According to DFT-PBEsol, Ta3CN2 (Amm2) (uniaxially strained by +0.75% along [010]) has a maximum first-shell N–neighbour separation r_max of 2.188 Å and an avg. transverse strain εT of -0.197 %.

According to DFT-PBE, ordered Zr1.5Ti0.5NbN3 (Pm) (uniaxially strained by +2% along [100]) has a maximum first-shell N–neighbour separation r_max of 2.412 Å and an avg. transverse strain εT of -0.520 %.